r2SCAN+rVV10 run on clean Ta(110), surface Ta atom (bonded to 10 Ta, and to O and Ru of the adsorbate; 0.1 Å above the adsorbate-free surface's top heavy atom) beside reacted RuO4 (split into ORu (on Ta) and 3 × O (on Ta)), at a coverage of 0.81/nm² (remark: other products may be lower) finished: shortest Ta-Ta bond distance = 2.86 Å, largest bond length d(Ta–Ta) = 3.37 Å, bond length between surface Ta and adsorbate O = 2.13 Å, bond length between surface Ta and adsorbate Ru = 2.52 Å